Computed values

DFT-r2SCAN run on F₃Fe [Cmcm] finished: ΔEf = -2.52 eV/atom; vs experiment: F3Fe (D0_12, R-3c): formation enthalpy = -1041.8 kJ/mol (298 K)
DFT-HSE06 run on Na2AgCd2O2F3 [I4mm] finished: calculated Eg (direct) = 2.55 eV